ZrSnS2Se2 [C2/m] by rVV10 → E_form -0.9 eV/atom
MgCd2HgTe4 [I-4] by HSE06 → E_form -0.6 eV/atom